Al₂ZnW (Pmm2); DFT (r2SCAN); mean atomic volume 15.0 A^3/atom
W₂NiCoP₄ (P-3m1), P = 3 GPa; DFT (LDA); mean atomic volume 12.7 A^3/atom